DFT results

At the GGA-PBEsol level, rhombohedral aluminum vanadium oxide (AlV3O6) (R3) (remark: not the ground state) shows a bulk modulus of 39 GPa.

At the HSE level, rhombohedral palladium nickel silicide (PdNiSi4) (R-3m) shows a bulk modulus of 149 GPa.